Simulation summary

In2Ga2P3Sb (Cmm2), Ima2 order by PET-OMat-S+D3(BJ) (machine-learned potential) -> mean atomic volume 24.9 A^3/atom
CuGaSi (copper gallium silicide) (P4/nmm), (001) in-plane biaxial strain of -4.5% by LDA -> mean atomic volume 14.9 A^3/atom